{"compound": "amorphous SiO2 with a methylated surface, used as a model of SiOCH, having 2.8 Si-CH3 and 1.4 OH per square nanometer", "system": "reaction OH* + FC6H4NH2 → C6H5FN* + H2O, 1.45 nm² supercell, gas pressure 10 Pa", "method": "transition-state theory on HSE06-D3(BJ)//r2SCAN+rVV10", "remark": "r2SCAN+rVV10 missed its lab check on sticking probabilities; one patch of a glass that a learned potential made; the slab may have a lower form; with estimated vibrations", "Arrhenius activation energy of the reaction from the adsorbed state (250 °C) [eV]": 1.79, "log10 of the rate constant of the reaction from the adsorbed state in s⁻¹ (250 °C)": -5.3, "log10 of the reverse rate constant in s⁻¹ (250 °C)": 2.0, "log10 of the reaction probability per collision (250 °C)": -14.0}
{"compound": "the reaction SiH4* + Cl* → SiH3* + HCl* on Rh(111) precovered with 6.0 Cl per nm²", "system": "1.01 nm² cell", "method": "r2SCAN+rVV10//rev-vdW-DF2", "remark": "the same calculation in rev-vdW-DF2 missed its lab check on clean surfaces' barriers; a bond is so stretched that an adsorbate may be little more than its pieces; an adsorbed state may be short-lived; the slab's lower magnetic state isn't used", "reverse activation barrier from the separately adsorbed products [eV]": 0.89}
{"compound": "reaction Ru(PhEt)(chd)* → Ru(cyclo[C(CHCH3)CHCHCHCHCH])(chd)* + H* on Ru(0001) precovered with 1.3 PhEt per nm²", "system": "1.59 nm² cell, PhEt: ethylbenzene, chd: 1,3-cyclohexadiene", "method": "harmonic transition-state theory on optB88-vdW//rev-vdW-DF2", "remark": "the same calculation in rev-vdW-DF2 missed its lab check on clean surfaces' barriers; any barrier to entering the layer is left out; may be too fast, as any rise to the separated fragments isn't counted", "log10 of the reaction probability per collision from the gas (300 °C, if the layer doesn't block it)": 0.0}
{"compound": "gas-phase reaction BHBr2 → BBr + HBr", "method": "r2SCAN-D4//PBE0-D3(BJ)", "remark": "not checked against measurements", "reaction enthalpy at 298 K [kJ/mol]": 360.1}
{"compound": "non-crystalline In–Ga–Zn oxide with [In]:[Ga]:[Zn] = 2:1:3", "system": "Zn atom (bonded to 5 O at 1.97 to 2.48 Å), defect-free, melt-quenched sample 2", "method": "r2SCAN with semicore states", "remark": "such values missed their lab check; a learned potential made the glass", "quadrupole coupling C_Q of ⁶⁷Zn [MHz]": 17.3}
{"compound": "AlCl on Al/Ni-terminated NiAl(110)", "method": "optB88-vdW//rev-vdW-DF2", "remark": "the same calculation in rev-vdW-DF2 missed its lab check", "adsorption energy (negative if bound) [eV]": -2.26, "formation energy (against Al(s), HCl(g) and H2(g)) [eV]": -2.06}
{"compound": "electron-impact cracking of MoCl(CO)2 gas to MoCl(CO)⁺ + CO + 2e⁻", "method": "ωB97M-V//ωB97X-D3(BJ)", "remark": "not checked against measurements; a ground state's spin is unsure", "thermochemical threshold energy at 0 K [eV]": 9.09}
{"compound": "gas-phase dissociative electron attachment e⁻ + TaCl4(SMe) → TaCl4⁻ + SMe", "method": "r2SCAN-D4//ωB97X-D3(BJ)", "remark": "not checked against measurements; a ground state's spin is unsure", "thermochemical threshold energy at 0 K [eV]": 1.10}
{"compound": "removal of OH from gaseous Ti(OH)4 to leave Ti(OH)3", "method": "ωB97M-V//ωB97X-D3(BJ)", "remark": "not checked against measurements", "bond dissociation energy at 0 K [eV]": 4.35}
{"compound": "shorted BaTiO3-based FeCAP (P4mm phase, (001) orientation) with Rh(001) electrodes", "system": "17 cation planes thick, ending in BaO, fcc Rh strained to fit the film, abrupt single-domain model", "method": "r2SCAN+rVV10", "remark": "not checked against measurements", "lower principal strain of the electrode to fit the film (positive if tensile) [%]": 4.5, "higher principal strain of the electrode to fit the film (positive if tensile) [%]": 4.5}
{"compound": "anatase-type TiO2 containing 1 oxygen vacancy and 2 Ti-site Y for every 8 formula units", "system": "relaxed to zero stress, lowest-energy configuration sampled, SG P1", "method": "r2SCAN+rVV10", "remark": "not checked against measurements; the anatase cell is probably only metastable; the anatase cell is partly reconstructed", "shortest lattice constant [Å]": 3.598, "middle lattice constant [Å]": 3.773, "longest lattice constant [Å]": 10.630, "volume per formula unit [Å³]": 35.92, "largest displacement from an ideal site [Å]": 1.55}
{"compound": "a shorted capacitor of polar (Pca21) Hf0.5Zr0.5O2 (001) between O-ended IrO2(100) electrodes", "system": "8 cation planes thick, ordered alloy, rutile IrO2 strained to fit the film, abrupt single-domain model, polarization counted from cubic fluorite, polarized from bottom to top, with one O vacancy in the outermost layer at the top interface, one per 79 Å², neutral cell", "method": "RPBE on r2SCAN+rVV10 geometries", "remark": "not checked against measurements; the film became distorted at an interface", "vacancy formation energy (relative to O2 at 0 K, uncorrected) [eV]": 2.44}